DFT results

Calculations on Au15Pt (No. 187) with SevenNet-l3i5 (machine-learned potential) yield a lowest optical phonon at the zone centre (negative if imaginary) of 24.01 cm⁻¹. Calculations on Ru3Ge (P63/mmc) with LDA yield a lowest optical phonon at the zone centre (negative if imaginary) of -116.7 cm⁻¹. Calculations on Pt6TiNb (No. 123) with MACE-MPA-0 (machine-learned potential) yield a lowest optical phonon at the zone centre (negative if imaginary) of 79.00 cm⁻¹. With LDA, we obtain for NiAs-type TiTe a lowest optical phonon at the zone centre (negative if imaginary) of 133.0 cm⁻¹. Calculations on WCu8 (I4/mmm) with EAM (force field) (remark: doubtful: it relaxed to a cell whose proportions differ from the given one's by over 8%) yield a lowest optical phonon at the zone centre (negative if imaginary) of -31.33 cm⁻¹. Calculations on CdMg2Li9O3 (No. 164) with GGA-PBEsol yield a lowest optical phonon at the zone centre (negative if imaginary) of 69.03 cm⁻¹. Calculations on Al5PtAgRh (No. 156) with MACE-MPA-0 (machine-learned potential) yield a lowest optical phonon at the zone centre (negative if imaginary) of 27.90 cm⁻¹. Calculations on LaAsS4 (No. 88) with GGA-PBEsol yield a lowest optical phonon at the zone centre (negative if imaginary) of 56.58 cm⁻¹. With PET-OMat-S (machine-learned potential), we obtain for Sn2AgNi2 (No. 156) a lowest optical phonon at the zone centre (negative if imaginary) of 86.50 cm⁻¹. With r2SCAN+D3(BJ), we obtain for CO2 (No. 60) (at 3 GPa) a lowest optical phonon at the zone centre (negative if imaginary) of -38.18 cm⁻¹. Calculations on Al12WNb2 (No. 8) with PET-OMat-S (machine-learned potential) yield a lowest optical phonon at the zone centre (negative if imaginary) of 62.88 cm⁻¹. With HSE06+D3, we obtain for CH6BF4N3 (No. 160) (at 3 GPa) a lowest optical phonon at the zone centre (negative if imaginary) of 54.59 cm⁻¹. With PET-MAD-S 1.6 (machine-learned potential), we obtain for Al4In2P5Sb (No. 156) a lowest optical phonon at the zone centre (negative if imaginary) of 37.56 cm⁻¹. With GGA-PBEsol, we obtain for Ta2Ca3NaO9 (No. 164) a lowest optical phonon at the zone centre (negative if imaginary) of -197.7 cm⁻¹. With PET-OMAD-S (machine-learned potential), we obtain for CaAuAs (I41md) a lowest optical phonon at the zone centre (negative if imaginary) of 46.06 cm⁻¹. With HSE, we obtain for GaNiV (No. 194) a lowest optical phonon at the zone centre (negative if imaginary) of 71.33 cm⁻¹. With GGA-PBEsol, we obtain for PbHgS2 (P4/mmm) a lowest optical phonon at the zone centre (negative if imaginary) of 30.92 cm⁻¹. Calculations on C20H28F2O4 (P21/c) with rVV10 yield a lowest optical phonon at the zone centre (negative if imaginary) of 33.63 cm⁻¹. Calculations on Nb7V (No. 123) with GGA-PBEsol yield a lowest optical phonon at the zone centre (negative if imaginary) of 106.8 cm⁻¹. Calculations on ordered Mg0.25Cd0.5Zn0.25S (No. 111) with r²SCAN yield a lowest optical phonon at the zone centre (negative if imaginary) of 57.22 cm⁻¹. With PET-OMat-S (machine-learned potential), we obtain for Pt2SnZrS8 (No. 12) a lowest optical phonon at the zone centre (negative if imaginary) of -99.18 cm⁻¹. Calculations on Fe2AsTe (P63/mmc) with MACE-MPA-0 (machine-learned potential) yield a lowest optical phonon at the zone centre (negative if imaginary) of 54.58 cm⁻¹. Calculations on MgCd3SeTe3 (Amm2) with MACE-MPA-0 (machine-learned potential) yield a lowest optical phonon at the zone centre (negative if imaginary) of 27.59 cm⁻¹. With SOGGA11, we obtain for Sn2InPd3 (No. 187) a lowest optical phonon at the zone centre (negative if imaginary) of -51.33 cm⁻¹. Calculations on LaZr7Si8 (Cm) with PET-OMAD-S (machine-learned potential) yield a lowest optical phonon at the zone centre (negative if imaginary) of 123.9 cm⁻¹. With MACE-MPA-0 (machine-learned potential), we obtain for Zn4Mn2Sc (No. 139) (remark: not the ground state) a lowest optical phonon at the zone centre (negative if imaginary) of 91.49 cm⁻¹. With GGA-PBEsol, we obtain for ZnAg3 (No. 221) a lowest optical phonon at the zone centre (negative if imaginary) of 105.9 cm⁻¹. With MACE-MPA-0 (machine-learned potential), we obtain for FeCoB2 (Imma) a lowest optical phonon at the zone centre (negative if imaginary) of 170.7 cm⁻¹. Calculations on SnRaLiNaTe4 (No. 82) with PET-MAD-S 1.6 (machine-learned potential) yield a lowest optical phonon at the zone centre (negative if imaginary) of 34.68 cm⁻¹. With PET-OMat-S (machine-learned potential), we obtain for MnTi4 (No. 87) a lowest optical phonon at the zone centre (negative if imaginary) of 70.56 cm⁻¹. Calculations on HfGeO4 (No. 65) with GGA-PBEsol yield a lowest optical phonon at the zone centre (negative if imaginary) of 132.1 cm⁻¹, a mean electronic relative permittivity of 4.688 and a long-wavelength refractive index (mean over directions) of 2.165. With SevenNet-0 (machine-learned potential), we obtain for TaMn3Pd12 (P4/mmm) a lowest optical phonon at the zone centre (negative if imaginary) of 41.68 cm⁻¹.